Simulation summary

PBEsol run on Al2CS (space group P3m1) finished: minimum optical phonon frequency ω_min at the Γ point (imaginary modes negative) = 144.7 cm⁻¹, average ε∞ = 7.235, direction-averaged n(0) = 2.690, ne − no = 0.188